DFT results

formula & symmetry & case & method & remark & result & lab value \\
\hline
intermetallic VNi & P21/m & +1.6% strain applied along the [010] axis & r²SCAN & - & volume 11.7 Å³/atom & - \\
intermetallic AgCoIn2Bi2 & F222 & - & PBEsol+SOC & - & net magnetic moment 0.13 μB/atom & - \\
ordered In0.5Ga0.5Se0.25S0.75 & Pm & - & r²SCAN & - & hole mass (harmonic mean over directions) 0.735 m_e; highest zone-centre vibration of the computed cell 406.7 cm⁻¹; energy of mixing from InGaS2 and InGaSe2 in the P21/m structure 7.176 meV/atom & - \\
intermetallic Ag2Pd3Sn2 & R3m & - & PET-OMAD-S (machine-learned potential) & without LO-TO splitting & highest zone-center phonon frequency 195 cm-1 & - \\
L12 MnPt3 & Pm-3m & - & HSE & - & density of states within about 0.2 eV of the Fermi level 0.455 states/eV per atom; spin polarisation near the Fermi level 13.01 %; largest spin moment on one atom 4.351 μB & ordered moment 3.6 μB (Cu3Au type, for Mn, 77 K, atomically ordered) \\
H-phase Ti2AlC & - & - & r²SCAN & - & resistivity from phonons at 300 K (in the basal plane) 8.382 μΩ cm; resistivity from phonons at 300 K (along c) 32.86 μΩ cm; electron-phonon coupling constant λ 0.161; electrons' mean free path at 300 K 15.67 nm & resistivity 22.6 μΩ cm (298 K, electrical conductivity), resistivity 36 μΩ cm (211 MAX phase, 300 K) \\
intermetallic V6ZnAu & Pm-3 & - & LDA & doubtful & volume 13.2 Å³/atom & - \\
ordered LaSe1.5S0.5 & Imm2 & - & r²SCAN & - & formation energy -1.98 eV/atom & - \\